Computed values

Calculations on the reaction Al(CH2CHCH2)(N(CH3)2)2* → Al(CH2CHCH2)(N(CH3)2)* + N(CH3)2* on Al-terminated Ni2Al3(10-11) with RPBE//rev-vdW-DF2 (remark: this method puts whole depositions too far uphill) yield an energy change of the surface reaction, each species adsorbed on its own of -0.97 eV.

With rev-vdW-DF2, we obtain for Ir(CH2CHCH2) adsorbed on Ir(100) a q_Bader(ads) of -0.07 e, a ΔWF on adsorption, 1.19 nm² per adsorbate of -0.76 eV and a highest harmonic wavenumber of the adsorbate of 3007 cm^-1.

Calculations on an O atom (neighbours Ga at 1.78 Å (which has 4 O), In at 2.12 Å (6 O), In at 2.22 Å (6 O)) in amorphous oxide of In and Ga in the atomic ratio 1:2 (no defects, quench #8, broadening = 1 eV, energy calibrated to expt. ZnO peak) with r2SCAN with half a core hole (remark: not checked against measurements; a learned potential made the glass) yield an O K-edge XANES peak height (absolute cross section, peak 1 of 3) of 0.93 Mb, an absolute height of the 2nd of 3 peaks in the oxygen K-edge absorption spectrum of 0.87 Mb and a photoabsorption cross-section σ at the 3rd of 3 O K-edge peaks of 0.73 Mb.

Calculations on vacancy-mediated migration of In in Al1 C1 Ta2 in P6₃/mmc, no. 194 (replacing aluminum, with an aluminum-site vacancy as its partner) with PBEsol on r2SCAN geometries (remark: the same calculation in r2SCAN missed its lab check) yield an Ea for diffusion at constant cv of 0.57 eV.

With r2SCAN ΔSCF, we obtain for a Zn atom (neighbours O at 1.93, 2.04 and 2.11 Å; H at 1.70 Å; nearest metal Zn at 2.73 Å; 1.7 Å from the defect) at an O vacancy holding one H (charge +1; as H on metal; the missing O was bonded to 1 In and 2 Zn; nearest metals Zn at 1.9 Å, In at 1.9 Å, Zn at 2.4 Å, In at 3.4 Å and In at 3.5 Å) in amorphous oxide of In and Zn in the atomic ratio 2:1 (remark: not checked against measurements; a learned potential made the glass; without the cell's charged background, about 0.2 eV higher per unit of positive charge) a ΔEB(Zn 2p) with respect to the pristine-film Zn average of 0.84 eV.

With rev-vdW-DF2//r2SCAN+rVV10, we obtain for the reaction Ni(hfac)* → Ni(hfac)(g) at the added Ni atom (originally bonded to 3 Ni) on Ni(111) with an adatom (1.30 nm² cell) (remark: not checked against measurements) an etch product desorption energy of 2.65 eV.

Calculations on the reactant complex of the gas-phase reaction Mo(cyclo[CH2CHCHCHCHCHCH])(CO)2 + Si(NH2)(OSiH3)3 → MoH(NHSi(OSiH3)3)(cyclo[CH2CHCHCHCHCHCH])(CO)2 (singlet; second reactant: a molecular model of an amino group on oxide; surface modeled: silicon oxynitride) with r2SCAN-D4//ωB97X-D3(BJ) (remark: not checked against measurements) yield a H_rel (298 K, separated reactants as zero) of -123.3 kJ/mol.

Calculations on Si diffusion along the Σ9 (114)[11̄0] STGB in bcc W with RPBE (remark: the same calculation in r2SCAN missed its lab check) yield a migration energy of the Si–vacancy pair on W sites along [11̄0] of 1.92 eV, a migration energy of the Si–vacancy pair on W sites along [221̄] of 2.89 eV and an Em(Si_i) along [11̄0], interstitial or interstitialcy of 1.51 eV.

With DD-r2SCAN, we obtain for Pd on Zn's site in wurtzite ZnO in P63mc (in its lowest form at each charge) (remark: not checked against measurements) an acceptor ionization energy (0/-1) of 2.97 eV, a linear pressure coefficient of ε(0/-1) − E_VBM of 4 meV/GPa and a d[EC − ε(0/-1)]/dP of 12 meV/GPa.

With G0W0@ωB97X-D3(BJ)//ωB97X-D3(BJ), we obtain for gaseous SnCl2(NEt2) (name: dichloro(diethylamido)tin) (remark: not checked against measurements) an electron binding energy of occupied level 1, numbered downward from the highest with degenerate levels taken together of 8.8 eV, an electron binding energy of occupied level 2, numbered downward from the highest with degenerate levels taken together of 10.4 eV, an electron binding energy of occupied level 3, numbered downward from the highest with degenerate levels taken together of 10.4 eV, an electron binding energy of occupied level 4, numbered downward from the highest with degenerate levels taken together of 10.7 eV, an electron binding energy of occupied level 5, numbered downward from the highest with degenerate levels taken together of 11.2 eV and an electron binding energy of occupied level 6, numbered downward from the highest with degenerate levels taken together of 11.2 eV.

With PBE0-D3(BJ)//ωB97X-D3(BJ), we obtain for the gas-phase oxidative addition Mo(EtCp)2 + H2 → MoH2(EtCp)2 (remark: the same calculation in ωB97M-V missed its lab check on transition metals' reaction enthalpies) an enthalpy change of the reaction at 298 K of -112.7 kJ/mol.

Calculations on a free-standing (100) film of 6 cation layers cut from rutile (P42/mnm) SnO2 (2×1 cell, with 3 HF taken up on each face per 30 Å² cell) with r2SCAN+rVV10 (remark: not checked against measurements) yield an effective coordination number in cation layer 1 from the surface, averaged over both faces of 5.9, an effective coordination number in cation layer 2 from the surface, averaged over both faces of 6.0 and an effective coordination number in cation layer 3 from the surface, averaged over both faces of 6.0.